The (001) surface plane of cubic lithium platinum boride (Li2Pt3B) (space group P4_332, cubic) (10.1 Å film) was studied in DFT (LDA) (remark: doubtful: it includes the strain energy of another functional's geometry), where its surface energy γ equals 1.78 J/m^2.
Within DFT-PBE, Ti4CN3 (space group P4/mmm) is found to have a calculated E_gap of 0.00 eV.
Within DFT-PBE, a neutral native carbon interstitial in tetragonal lutetium nickel borocarbide (space group I4/mmm, tetragonal) (30-atom cell, from the pure elements) (remark: doubtful: it includes the strain energy of another functional's geometry) is found to have a formation energy E_f of 2.79 eV.
Within DFT-PBEsol, cubic Pt-Au compound Pt3Au (space group Pm-3m, cubic) is found to have a mean density of states in a window of roughly ±0.4 eV centred on EF of 1.052 states/eV per atom and a mixing energy relative to Pt and Au in the Fm-3m structure of 60.94 meV/atom.
The (11-20) surface of HgSnCO (space group R3m) (10.9 Å film) was studied in WC (remark: doubtful: it includes the strain energy of another functional's geometry), where its surface energy γ equals 1.45 J/m^2.
Within r²SCAN+SOC, sodium on the hafnium site in rhombohedral HfZrCN (space group R3m, rhombohedral) (1 in 7) is found to have a mean density of states in a window of roughly ±0.4 eV centred on EF of 0.182 states/eV per atom.
monoclinic Si8Ge7C (space group Pm, monoclinic) was studied in DFT-r2SCAN (remark: doubtful: it includes the strain energy of another functional's geometry), where its mixing energy relative to SiGe and SiC in the Pm structure equals 69.32 meV/atom.
Within DFT-PBE, the (110) surface of half-Heusler ZrCoSb (space group F-43m) (10.8 Å film) is found to have a surface energy γ of 1.70 J/m^2.
Within DFT-PBEsol, the (001) surface plane of marcasite-type chromium diantimonide (4.7 Å film) (remark: not the ground state) is found to have a total magnetic moment per atom of 1.13 μB/atom.
Within PBE+D3(BJ), the (11-20) surface of La2O2Se (space group P-3m1) (4.0 Å film) (remark: doubtful: it includes the strain energy of another functional's geometry) is found to have a surface energy γ of 0.99 J/m^2.
Within DFT (LDA), Ag substituting for Fe in FeSb3 (space group Im-3) (1 in 8) (remark: doubtful) is found to have a mean density of states in a window of roughly ±0.4 eV centred on EF of 0.630 states/eV per atom, a spin polarisation of the electronic states near the Fermi level of -36.84 % and a total spin magnetic moment of the cell of 3.862 μB.
Within DFT (LDA), the (11-20) surface plane of trigonal niobium vanadium carbide (NbVC) (space group P3m1, trigonal) (6.0 Å film) (remark: doubtful: it includes the strain energy of another functional's geometry) is found to have a surface energy γ of 3.52 J/m^2.
The (110) surface plane of tetragonal ordered Ge0.5Si0.5O2 (space group I4_1md, tetragonal) (4.3 Å film) was studied in HSE06@PBE, where its calculated direct gap Eg,dir equals 4.891 eV.
Within DFT-PBE, the (110) surface plane of indium arsenide (13.1 Å film) is found to have an IP of 4.86 eV. Experimentally, it has an ionisation energy of 5.31 eV (single crystal, (110) face, 2.5e+15 carriers per cm³, 300 K, photoelectric emission).
Al3As2Sb (space group Imm2) was studied in PW91 (remark: doubtful), where its directionally averaged hole effective mass (harmonic mean) equals 0.205 m₀.
The (11-20) surface plane of rhombohedral ordered Ga0.4Al0.6Sb0.8As0.2 (space group R3m, rhombohedral) (8.7 Å film) was studied in DFT-PBE, where its electron affinity (EA) equals 4.02 eV.